First-principles data

| Formula | Space group | Method | Compression modulus [GPa] |
|---|---|---|---|
| distrontium cuprate | Immm | r2SCAN+U | 108 |
| NbNiB | Cmcm | DFT (r2SCAN) | 255 |
| PbGa8Si7O28 | P1 | DFT (r2SCAN) | 119 |
| Rh4GeSb3 | Pm | r2SCAN+rVV10 | 160 |